K2NaN9 [C2/m] by GGA-PBEsol (remark: doubtful) -> electron effective mass m* 1.42 m_e
strontium calcium oxide SrCaO2 [P4/nmm], SL with (m, n) = (2, 2) by r²SCAN (remark: doubtful) -> electron effective mass m* 0.54 m_e
CsMgH2F [P4/mmm] by r²SCAN -> electron effective mass m* 0.41 m_e
indium aluminum nitride In4Al3N7 [R3m] by SOGGA11 -> electron effective mass m* 0.12 m_e